Crystal & System & Method & Remark & Result \\
\hline
bare CoSi2(111), ending in a Si-Co-Si trilayer & reaction [C6H5N]H* + HfCl4 → [C6H5N]HfCl3* + HCl at a full inhibitor layer of aniline (bound by aniline → C6H6N* + H*; 3.6 per nm²), 1.10 nm² cell & rev-vdW-DF2//r2SCAN+rVV10 & not checked against measurements; from a constrained structure, not a true saddle; the true top may be higher & transition-state energy referenced to the reactants at infinite separation 1.10 eV; E$_{TS}$ − E$_{IS}$, with the adsorbed state as initial state (IS) 1.61 eV \\
bare Cu(111) & reaction [C8H18O3P]* + Ru(tmm)(CO)3 → [C8H18O3P]Ru(tmm)(CO)2* + CO (Ru(tmm)(CO)3 = tricarbonyl(trimethylenemethane)ruthenium) at a full inhibitor layer of octylphosphonic acid (bound by OctPO3H2 → PC8H18O3* + ½ H2; 5.4 per nm²), 1.48 nm² cell & rev-vdW-DF2//r2SCAN+rVV10 & not checked against measurements; an inhibitor lifts off the surface, over an unknown barrier; from a constrained structure, not a true saddle & transition-state energy referenced to the reactants at infinite separation 6.36 eV; E$_{TS}$ − E$_{IS}$, with the adsorbed state as initial state (IS) 6.63 eV \\
clean (100)-oriented TiN surface & reaction MoCl5 → MoCl4* + Cl* at a full inhibitor layer of methanesulfonic acid (bound by MeSO3H → CH3SO3* + ½ H2; 5.6 per nm²), less one molecule per cell,, lateral cell area: 1.78 nm² & optB88-vdW//r2SCAN+rVV10 & not checked against measurements; from a constrained structure, not a true saddle & transition-state energy referenced to the reactants at infinite separation -0.97 eV; TS energy on the inhibited surface relative to that on the uninhibited surface, each at its best site 4.10 eV \\
pristine W(110) & reaction [C4H9S]* + Ta(NtBu)(NMe2)3 → NMe2* + [C4H9S]Ta(NtBu)(NMe2)2 (Ta(NtBu)(NMe2)3 = (tert-butylimido)tris(dimethylamido)tantalum) at a full inhibitor layer of butanethiol (bound by BuSH → C4H9S* + ½ H2; 6.1 per nm²), lateral cell area: 1.48 nm² & r2SCAN+rVV10 & not checked against measurements; an inhibitor lifts off the surface, over an unknown barrier; from a constrained structure, not a true saddle & transition-state energy referenced to the reactants at infinite separation 8.93 eV; E$_{TS}$ − E$_{IS}$, with the adsorbed state as initial state (IS) 9.53 eV \\